First-principles data

CsPbTlBr6 (space group P312), (11-20) surface, 3.8 Å film; SevenNet-0 (machine-learned potential); E_surf 0.06 J/m^2
ScMnRuSi2 (space group I-4m2), (100) surface, 3.9 Å film; HSEsol; N(E) within ~0.2 eV of E_F 0.349 states/eV per atom; spin polarisation near the Fermi level 40.25 %; maximum local spin moment 4.133 Bohr magnetons
TlCu3S2 (space group C2/m), (100) surface, 13.3 Å film; hybrid DFT (HSE06); conduction band minimum below the vacuum level 3.46 eV
BeZn2SeTe2 (space group P3m1), (11-20) surface, 8.2 Å film; hybrid DFT (HSE06); computed lowest direct bandgap 2.898 eV
Cd3ZnS3Te (space group P3m1, No. 156), (11-20) surface plane, 4.1 Å film; hybrid DFT (HSE06); mean nearest-neighbor separation 2.427 Å; z_max − z_min of the slab's atomic positions 3.284 Å; separation of the closest pair of atoms 2.265 Å
Hf5S3Se5Te2 (space group P3m1, No. 156), point defect Br_Se (site 2 of 5), 1 in 15; HSE06+D3(BJ); substitutional energy 0.10 eV
Cd2Zn3S5 (space group Cm, No. 8), neutral point defect V_S (site 2 of 5), 30-atom cell, from the pure elements; MACE-MPA-0+D3(BJ) (machine-learned potential); formation energy 3.70 eV
Cs2SrSn2S4 (space group C2/m); DFT (r2SCAN); volume per atom 32.6 Å^3/atom
ReMo2WB8 (space group Pm, No. 6); DFT (r2SCAN); avg. distance from W to its 10 NNs 2.332 Å; avg. distance from Re to its 10 NNs 2.337 Å
AgTaO3 (space group P4/mbm), (100) surface, 5.5 Å film; hybrid DFT (HSE06); ionization potential 6.95 eV
Mg2TaN3 (space group C2/c, No. 15), (110) surface plane, 9.9 Å film; DFT-PBEsol; ionization potential 4.38 eV
TaRu3IrCo3 (space group P-4m2, No. 115), neutral point defect V_Co (next to 4 Co, 4 Ir and 4 Ru), 32-atom cell; hybrid DFT (HSE06); N(E) within ~0.4 eV of E_F 0.669 states/eV per atom
Mn3PtNi4 (space group C2/m, No. 12); DFT (r2SCAN); net spin moment 1.83 Bohr magnetons per atom
Sn3Ge3Si2 (space group Pm, No. 6), point defect P_Sn (next to 2 Ge, 1 Si and 1 Sn), 1 in 12; DFT (r2SCAN); substitutional energy 0.12 eV
Hf4ZrC5 (space group I4/m), (110) surface, 20.7 Å film; hybrid DFT (HSE06) (remark: doubtful: it includes the strain energy of another functional's geometry); E_surf 2.85 J/m^2
Heusler Co2MnGa, point defect Ru_Co, 1 in 16; DFT-PBEsol; N(E) within ~0.4 eV of E_F 0.702 states/eV per atom; spin polarisation near the Fermi level 58.86 %; net spin magnetisation per cell 31.63 Bohr magnetons; maximum local spin moment 2.667 Bohr magnetons
WMoS3Se (space group Pmc21), sheet, 1 layer; optB88-vdW (remark: doubtful); conduction band minimum below the vacuum level 4.30 eV
A15 Mo3Si (space group Pm-3n, No. 223), point defect Pd_Si, 12.5% Pd; HSEsol; N(E) within ~0.4 eV of E_F 0.374 states/eV per atom
InGaZnO4 (space group R3m, No. 160), neutral point defect Ag_i, 28-atom cell, from the pure elements; hybrid DFT (HSE06) (remark: doubtful: it includes the strain energy of another functional's geometry); formation energy 5.55 eV
Ir3Si2 (space group P-3m1, No. 164), (11-20) surface plane, 7.9 Å film; HSE12; N(E) within ~0.2 eV of E_F 0.355 states/eV per atom
Be3Mn4Si3O12Se (space group P-43n, No. 218); PET-OMat-S (machine-learned potential) (remark: not the ground state); bulk modulus B_0 111 GPa
Ta4W3Mo4 (space group C2/m, No. 12), (110) surface plane, 13.3 Å film; HSE12s; WF 4.58 eV
Ta2Si (space group I4/mcm), Be substituting for Si, 1 in 8; MS-B86bl; N(E) within ~0.4 eV of E_F 0.556 states/eV per atom
Y2PdCuAl4 (space group Amm2, No. 38), point defect Zn_Al (12-fold site), 1 in 16; r2SCAN+SOC; N(E) within ~0.4 eV of E_F 0.334 states/eV per atom